Cs2TlCeI6 (Fm-3m)
functional: r2SCAN+U
remark: the magnetic order is undecided
largest atomic moment: 1.03 μB
magnetisation: 0.02 T
lead of parallel spins over the best other order: 0.0 meV per magnetic atom

Ba2CoAs2 (C2/m)
functional: DFT (r2SCAN)
largest atomic moment: 2.08 μB
magnetisation: 0.00 T
lead of parallel spins over the best other order: -48 meV per magnetic atom

FeNbV2O8 (Cm)
functional: r2SCAN+U
largest atomic moment: 3.91 μB
magnetisation: 0.00 T
lead of parallel spins over the best other order: -29 meV per magnetic atom

CrS (P42/mmc)
functional: DFT (r2SCAN)
largest atomic moment: 3.31 μB
magnetisation: 0.00 T
lead of parallel spins over the best other order: -28 meV per magnetic atom
expt.: CrS (C2/c): ordered moment 3.4 μB (for Cr, 77 K)